The W-Sr pair (WHf–SrHf) in monoclinic HfO2 [P2_1/c, No. 14] (charge -1, spin 1/2, about C1 symmetry, nucleus: O with 1 W at 1.91 Å, 1 Hf at 2.07 Å and 1 Sr at 2.46 Å, 1.91 Å from the atom with the most spin) was studied in DD-PBE0 on HSE06 geometries (remark: the sign means little, as η is near 1), where its quadrupole coupling eQVzz/h of ¹⁷O equals -3.23 MHz.
Within PBEsol on HSE06 geometries, the vacancy-Sc pair (VO–ScZr) in baddeleyite (O2Zr) (charge 0, spin 1/2, on the O site with 3 Zr at a mean 2.09 Å, about C1 symmetry, nucleus: O with 4 Zr at 2.11 to 2.28 Å, 4.97 Å from the atom with the most spin) (remark: the sign means little, as η is near 1) is found to have a quadrupole coupling eQVzz/h of ¹⁷O of -0.68 MHz.
Within r²SCAN on HSE06 geometries, the H-W pair (H_i–W_Hf) in ordered Hf0.5Zr0.5O2 [Pc, No. 7] (polar orthorhombic phase, Hf and Zr in alternate (001) planes, charge -1, spin 1, about C1 symmetry, nucleus: O with 2 Zr at 2.01 to 2.14 Å, 1 W at 2.05 Å and 1 H at 2.30 Å, 2.05 Å from the atom with the most spin) (remark: the sign means little, as η is near 1) is found to have a quadrupole coupling eQVzz/h of ¹⁷O of 2.28 MHz.
Within r²SCAN on HSE06 geometries, Hg incorporated on the Al sublattice (HgAl) in sapphire (Al2O3) (charge +1, spin 1, about C3 symmetry, nucleus: O with 4 Al at 1.86 to 1.98 Å, 4.74 Å from the atom with the most spin, mean of 3 alike) is found to have a quadrupole coupling eQVzz/h of ¹⁷O of 2.03 MHz and a net spin on the atom (in its Voronoi cell) of 0.029 electrons.